low-density a-InGaZnO₄ (ρ = 5.53 g/cm³), O atom (bonded to 1 In, 2 Ga and 1 Zn; 3.50 Å from the defect) at interstitial H (charge -1; as H on metal; nearest metals In at 1.9 Å, In at 2.0 Å, Zn at 2.2 Å, Ga at 3.2 Å and Zn at 3.3 Å) by r²SCAN (remark: not checked against measurements; a learned potential made the glass; usually not the lowest form at this charge; without the cell's charged background, about 0.2 eV higher per unit of positive charge; with the core hole its sign may differ) => initial-state O 1s binding-energy shift (relative to its element's mean in the defect-free film) 0.72 eV, initial-state O 1s binding-energy shift (relative to the same atom without the defect) -0.03 eV